Computed values

| crystal | case | functional | remark | result |
|---|---|---|---|---|
| a-InGaZnO (In:Ga:Zn = 1:1:4) | Zn atom (bonded to 4 O; 3.88 Å from the defect) at an O vacancy (charge +2; the missing O was bonded to 1 In and 2 Zn; nearest metals Zn at 1.9 Å, Zn at 2.2 Å, Zn at 2.6 Å, In at 3.0 Å and In at 3.4 Å) | r2SCAN meta-GGA | not checked against measurements; a learned potential made the glass; without the cell's charged background, about 0.2 eV higher per unit of positive charge; with the core hole its sign may differ | initial-state Zn 1s core-level binding energy shift relative to the Zn average in the defect-free film 0.19 eV; initial-state chemical shift of the Zn 1s XPS binding energy from the same atom's defect-free value -0.09 eV |
| amorphous In-Zn oxide (In:Zn = 1:2) | Zn atom (neighbours O at 1.92, 1.95, 1.96 and 2.07 Å; nearest metal Zn at 2.64 Å), defect-free, quenched sample 5 | r2SCAN meta-GGA | not checked against measurements; a learned potential made the glass | initial-state Zn 1s core-level binding energy shift relative to the Zn average in the defect-free film 0.05 eV |
| amorphous In-Ga-Zn oxide (In:Ga:Zn = 3:2:1) | Zn atom (neighbours O at 1.93, 1.97 and 2.03 Å; H at 1.64 Å; nearest metal Zn at 3.12 Å; 1.64 Å from the defect) at an O vacancy holding one H (charge +1; as H on metal; the missing O was bonded to 1 In, 1 Ga and 1 Zn; nearest metals Ga at 1.8 Å, Zn at 1.9 Å, In at 2.3 Å, Ga at 3.2 Å and Ga at 3.5 Å) | r2SCAN meta-GGA | not checked against measurements; a learned potential made the glass; without the cell's charged background, about 0.2 eV higher per unit of positive charge; with the core hole its sign may differ | initial-state Zn 1s core-level binding energy shift relative to the Zn average in the defect-free film 0.90 eV; initial-state chemical shift of the Zn 1s XPS binding energy from the same atom's defect-free value 0.59 eV |
| a-GaZnO (Ga:Zn = 1:2) | Zn atom (bonded to 4 O; 2.52 Å from the defect) at interstitial H (charge -1; as a hydroxyl; nearest metals Ga at 2.4 Å, Zn at 2.4 Å, Zn at 2.5 Å, Zn at 2.6 Å and Zn at 2.7 Å) | r2SCAN meta-GGA | not checked against measurements; a learned potential made the glass; metals trap two of the electrons, and in HSE06 such forms are almost never as stable as charge +1; without the cell's charged background, about 0.2 eV higher per unit of positive charge; with the core hole its sign may differ | initial-state Zn 1s core-level binding energy shift relative to the Zn average in the defect-free film 0.59 eV; initial-state chemical shift of the Zn 1s XPS binding energy from the same atom's defect-free value 0.65 eV |
| glassy InGaZnO4 | Zn atom (bonded to 4 O; 2.44 Å from the defect) at interstitial H (charge -1; as H on metal; nearest metals In at 1.8 Å, In at 2.2 Å, Zn at 2.4 Å, Ga at 3.1 Å and Ga at 3.3 Å) | r2SCAN meta-GGA | not checked against measurements; a learned potential made the glass; usually not the lowest form at this charge; includes a lasting rearrangement of the glass; without the cell's charged background, about 0.2 eV higher per unit of positive charge; with the core hole its sign may differ | initial-state Zn 1s core-level binding energy shift relative to the Zn average in the defect-free film 0.06 eV; initial-state chemical shift of the Zn 1s XPS binding energy from the same atom's defect-free value 0.05 eV |
| amorphous Ga-Zn oxide (Ga:Zn = 2:1) | Zn atom (bonded to 4 O; 3.45 Å from the defect) at interstitial H (charge +1; as a hydroxyl; nearest metals Ga at 2.3 Å, Zn at 2.5 Å, Zn at 2.5 Å, Ga at 2.9 Å and Ga at 3.1 Å) | r2SCAN meta-GGA | not checked against measurements; a learned potential made the glass; without the cell's charged background, about 0.2 eV higher per unit of positive charge; with the core hole its sign may differ | initial-state Zn 1s core-level binding energy shift relative to the Zn average in the defect-free film -0.35 eV; initial-state chemical shift of the Zn 1s XPS binding energy from the same atom's defect-free value 0.07 eV |
| a-GaZnO (Ga:Zn = 1:1) | Zn atom (neighbours O at 1.92, 2.06 and 2.19 Å; H at 1.65 Å; nearest metal Ga at 2.68 Å; 1.65 Å from the defect) at an O vacancy with one H 2.8 Å away (charge -1; as H on metal; the missing O was bonded to 2 Ga and 1 Zn; the metals nearest to the vacant site are Ga at 1.5 Å, Zn at 1.9 Å, Ga at 2.1 Å, Zn at 3.3 Å and Ga at 3.4 Å) | r2SCAN meta-GGA | not checked against measurements; a learned potential made the glass; metals trap two of the electrons; without the cell's charged background, about 0.2 eV higher per unit of positive charge; with the core hole its sign may differ | initial-state Zn 1s core-level binding energy shift relative to the Zn average in the defect-free film 0.89 eV; initial-state chemical shift of the Zn 1s XPS binding energy from the same atom's defect-free value 0.34 eV |
| a-GaZnO (Ga:Zn = 1:5) | Zn atom (bonded to 4 O; to 5 O without the defect; 2.40 Å from the defect) at an O vacancy (charge 0; the missing O was bonded to 5 Zn; nearest metals Zn at 1.9 Å, Zn at 2.0 Å, Zn at 2.1 Å, Zn at 2.4 Å and Zn at 2.6 Å) | r2SCAN meta-GGA | not checked against measurements; a learned potential made the glass; with the core hole its sign may differ | initial-state Zn 1s core-level binding energy shift relative to the Zn average in the defect-free film 0.10 eV; initial-state chemical shift of the Zn 1s XPS binding energy from the same atom's defect-free value 0.38 eV |
| a-InGaZnO (In:Ga:Zn = 5:1:6) | Zn atom (bonded to 5 O; 3.65 Å from the defect) at interstitial H (charge -1; as a hydroxyl; nearest metals Zn at 2.2 Å, Zn at 2.4 Å, In at 2.5 Å, Zn at 2.7 Å and In at 2.7 Å) | r2SCAN meta-GGA | not checked against measurements; a learned potential made the glass; it may ionize in a larger cell; metals trap two of the electrons, and in HSE06 such forms are almost never as stable as charge +1; without the cell's charged background, about 0.2 eV higher per unit of positive charge; with the core hole its sign may differ | initial-state Zn 1s core-level binding energy shift relative to the Zn average in the defect-free film -0.16 eV; initial-state chemical shift of the Zn 1s XPS binding energy from the same atom's defect-free value 0.15 eV |
| a-InZnO (In:Zn = 1:5) | Zn atom (bonded to 4 O; 3.70 Å from the defect) at an O vacancy holding two H (charge 0; as two H on metals; the missing O was bonded to 4 Zn; nearest metals Zn at 1.7 Å, Zn at 2.0 Å, Zn at 2.1 Å, Zn at 2.6 Å and In at 3.1 Å) | r2SCAN meta-GGA | not checked against measurements; a learned potential made the glass; with the core hole its sign may differ | initial-state Zn 1s core-level binding energy shift relative to the Zn average in the defect-free film -0.14 eV; initial-state chemical shift of the Zn 1s XPS binding energy from the same atom's defect-free value 0.02 eV |
| amorphous In-Ga-Zn oxide (In:Ga:Zn = 1:1:2) | Zn atom (bonded to 4 O; 2.40 Å from the defect) at interstitial H (charge +1; as a hydroxyl; nearest metals Zn at 2.3 Å, Zn at 2.4 Å, Ga at 2.8 Å, Zn at 3.1 Å and Ga at 3.2 Å) | r2SCAN meta-GGA | not checked against measurements; a learned potential made the glass; without the cell's charged background, about 0.2 eV higher per unit of positive charge; with the core hole its sign may differ | initial-state Zn 1s core-level binding energy shift relative to the Zn average in the defect-free film 0.13 eV; initial-state chemical shift of the Zn 1s XPS binding energy from the same atom's defect-free value 0.13 eV |
| a-InGaZnO (In:Ga:Zn = 1:3:6) | Zn atom (bonded to 4 O; to 5 O without the defect; 2.31 Å from the defect) at an O vacancy (charge 0; the missing O was bonded to 2 Ga and 2 Zn; nearest metals Ga at 1.5 Å, Zn at 1.6 Å, Zn at 2.3 Å, Ga at 2.7 Å and Ga at 3.5 Å) | r2SCAN meta-GGA | not checked against measurements; a learned potential made the glass; with the core hole its sign may differ | initial-state Zn 1s core-level binding energy shift relative to the Zn average in the defect-free film 0.32 eV; initial-state chemical shift of the Zn 1s XPS binding energy from the same atom's defect-free value 0.35 eV |